{"formula": "reaction Mo((CH3)3CN)(N(CH3)2)2* → Mo((CH3)3CN)(N(CH3)2)* + N(CH3)2* on Mo(110)", "xc": "rev-vdW-DF2", "breaking Mo-N bond distance at the TS [angstrom]": 2.35, "imaginary frequency of the transition state (magnitude, rigid slab) [cm^-1]": 30, "Bader charge on the adsorbate in the transition state (net) [e]": -1.16, "change in forward activation energy on including zero-point energy [eV]": -0.04}